First-principles data

Task: estimate the r²SCAN+rVV10 result for acetylacetone (enol) adsorbed on Mo(110), with half a layer of O in threefold hollows (2×1) (coverage 0.89 per nm², intact) (remark: at best metastable, as a reacted form is lower in r2SCAN+rVV10).
Answer: surface preparation energy (distortion to the adsorption geometry) 0.16 eV, adsorbate preparation energy 0.91 eV, interaction energy of the deformed adsorbate and surface -2.36 eV and adsorption energy contribution from nonlocal vdW correlation -0.52 eV

Task: estimate the DD-r²SCAN result for interstitial C in monoclinic HfO2 (overall spin moment 1 μB when the defect charge is +3, 0 μB when it is +2, metastable arrangement when it is +2) (remark: one charge is never the lowest (negative U); the host also self-traps holes; such values missed their lab check).
Answer: classical (Franck-Condon) emission energy for radiative hole capture at charge +2 0.92 eV and vertical photoionisation energy for hole release from charge state +3 4.84 eV

Q: What does r²SCAN+rVV10 give for a free-standing (-111) slab of monoclinic (P21/c) ZrO2 with 5 cation layers (with 2 adsorbed H2O per face in a 44 Å² surface unit cell) (remark: not checked against measurements)?
A: The mean d(M–O_3c) at the surface is 2.14 Å, the ⟨q_Bader⟩ of surface O_3c is -1.32 e, the mean d(M–O_4c) at the surface is 2.19 Å, the ⟨q_Bader⟩ of surface O_4c is -1.36 e, the ⟨dM–OH⟩ for 1-coordinate surface OH is 2.10 Å and the mean net Bader charge of OH attached to 1 cation at the surface is -0.70 e.

Q: What does r²SCAN+rVV10 give for the reaction Ru(chd)(CO)3 → Ru(chd)(CO)2* + CO (Ru(chd)(CO)3 = tricarbonyl(1,3-cyclohexadiene)ruthenium) on Mo native oxide, modeled as a-MoO3 with 4.1 OH/nm² (A = 1.46 nm² per cell) (remark: this method missed its lab check on barriers; an electron probably moves on adsorption; from a constrained structure, not a true saddle; one patch of a glass that a learned potential made)?
A: The transition-state energy relative to the adsorbed state is 1.06 eV.